Computed values

We ran DFT-r2SCAN on an ultrathin sheet of WMoS4 (-1.5% uniaxial strain in its plane, at right angles to a shortest lattice vector) and found that its electron affinity is 4.17 eV.
We ran MACE-MPA-0 (machine-learned potential) on inverse perovskite Sc3InN and found that its longitudinal speed of sound in a polycrystal is 6.502 km/s, its transverse speed of sound in a polycrystal is 4.031 km/s and its elastic Debye temperature is 505.6 K.
When Mg3ZnO4 (P3m1) is calculated with MACE-MPA-0 (machine-learned potential), the volume is 12.2 Å³/atom.
We ran LDA+U on a sheet of VOBr and found that its electron affinity is 4.88 eV.